YPt2In (P63/mmc), wavelength: 633, thickness: 10
functional: PBEsol, from the optical spectrum
plasma energy of the free electrons: 4.71 eV

NiCaGeH (P4/nmm), wavelength: 633, thickness: 10
functional: PBEsol, from the optical spectrum
plasma energy of the free electrons: 4.38 eV

Li4KSb4 (Immm)
functional: r²SCAN+rVV10, from the optical spectrum
plasma energy of the free electrons: 5.44 eV

Nb3Hg4S6 (P-62m)
functional: r²SCAN+rVV10, from the optical spectrum
plasma energy of the free electrons: 2.87 eV

GaMgLi (P3m1), wavelength: 300, thickness: 10
functional: PBEsol, from the optical spectrum
plasma energy of the free electrons: 5.87 eV

Mg5Pd4As3 (P-43m)
functional: r²SCAN, from the optical spectrum
plasma energy of the free electrons: 3.46 eV

Rh6LuSiAs3 (P-6m2)
functional: r²SCAN, from the optical spectrum
plasma energy of the free electrons: 3.07 eV

InSrN (P4/nmm)
functional: r²SCAN+rVV10, from the optical spectrum
plasma energy of the free electrons: 3.84 eV

SnZnPt (F-43m), wavelength: 633, thickness: 10
functional: r²SCAN, from the optical spectrum
plasma energy of the free electrons: 8.10 eV

Ti5LiN6 (C2/m)
functional: r²SCAN, from the optical spectrum
plasma energy of the free electrons: 4.97 eV

Cu3S8 (R-3)
functional: r²SCAN, from the optical spectrum
plasma energy of the free electrons: 4.17 eV

PbAu2Ca2 (P4/mbm)
functional: r²SCAN, from the optical spectrum
plasma energy of the free electrons: 5.22 eV

ZnCuSr2Si2 (P-6m2), wavelength: 633, thickness: 10
functional: r²SCAN, from the optical spectrum
plasma energy of the free electrons: 3.61 eV

PtYP (P-6m2)
functional: r²SCAN, from the optical spectrum
plasma energy of the free electrons: 4.23 eV

PdBaP (P-6m2), wavelength: 633, thickness: 10
functional: r²SCAN, from the optical spectrum
plasma energy of the free electrons: 4.44 eV

Bi7Sr (Pm-3m)
functional: r²SCAN, from the optical spectrum
plasma energy of the free electrons: 6.48 eV